| crystal | case | functional | remark | result |
|---|---|---|---|---|
| bare Cu(100) | Cl atom (bonded to 4 Cu of the surface) of reacted SiHCl3 (split into Cl2HSi (on Cu) and Cl (on Cu)), coverage 0.99 per nm² | RPBE ΔSCF on r²SCAN+rVV10 geometries | not checked against measurements; other products may be lower | Cl 2p3/2 BE shift (after adding the work function of the surface without adsorbates, reference: Cl attached to Si in SiHCl3 vapor) -3.47 eV |
| bare α-Al2O3(0001) | Cl atom (bonded to W; Cl-W 2.27 Å) of intact adsorbed WOCl4, coverage 0.73 per nm² | PBEsol ΔSCF on r²SCAN+rVV10 geometries | not checked against measurements; partly dissociated, with a bond stretched by over 18%; at best metastable, as a reacted form is lower; a bond of the surface opens; less sure, as electrons probably drifted into a level that the hole pulls down | Cl 2p3/2 core-level shift (CLS) from the line of Cl bound to W in gas-phase WOCl4 -1.27 eV |
| hydroxylated hexagonal La2O3(0001), with 10.0 OH per nm² | Cl atom (bonded to 3 La of the surface) of reacted Cl2 (split into 2 × Cl (on La)), coverage 0.83 per nm² | HSE06 ΔSCF on r²SCAN+rVV10 geometries | not checked against measurements; one of several forms of this termination; the surface is metastable, as it has a lower form; other products may be lower; a little less sure, as it converged slowly | chemical shift ΔEb of the chlorine 2p3/2 binding energy relative to chlorine bonded to chlorine in Cl2 vapour -5.82 eV |